First-principles data

According to r2SCAN+rVV10, Cs2TlGeCl5 [Cmc21] has an average QTAIM atomic volume of Cs of 36.9 Å³, an average QTAIM atomic volume of Tl of 33.3 Å³, an average QTAIM atomic volume of Ge of 19.8 Å³ and an average QTAIM atomic volume of Cl of 32.9 Å³.
At the r2SCAN+rVV10 level, C₁₈H₁₄AuCl₂PSe [P-1, No. 2] shows a principal component of the electric field gradient at the phosphorus site of 3.29 ×10²¹ V/m², a quadrupole asymmetry parameter for phosphorus of 0.36, a principal component of the electric field gradient at the selenium site of -53.5 ×10²¹ V/m² and a quadrupole asymmetry parameter for selenium of 0.50.
According to DFT-r2SCAN, Hf₂Co₂Sn [Cmmm, No. 65] has a Co–Sn nearest-neighbor distance of 2.54 Å and a Hf–Co nearest-neighbor distance of 2.64 Å.
According to DFT-r2SCAN, Y2NiAu [P21/m] has a mean net atomic charge of Y from Bader analysis of 1.61 e, a mean net atomic charge of Ni from Bader analysis of -1.37 e and a mean net atomic charge of Au from Bader analysis of -1.86 e.
According to r2SCAN+rVV10, KPrGeS₄ [P2₁, No. 4] has a volume of 25.9 Å³ per atom.
At the DFT-r2SCAN level, 119Sn Mössbauer spectroscopy of ZrRu₄Sn₃ [I4/mmm, No. 139] shows an average isomer shift relative to CaSnO₃ or SnO₂ of 1.27 mm/s.
According to DFT-r2SCAN, Y₃Mg [Immm, No. 71] has a volume of 30.5 Å³ per atom.
At the DFT-r2SCAN level, NaPd₃Ge₂ [Imma, No. 74] shows an unscreened Drude plasma energy of 2.90 eV, a smallest eigenvalue of the unscreened plasma frequency tensor of 2.78 eV, a lowest volume plasmon energy Ep of 15.39 eV, a −Re(ε)/Im(ε) at a wavelength of 633 nm of 0.01, a solar energy absorption of an opaque layer of 48 % and a T_lum (film thickness 10 nm) of 29 %.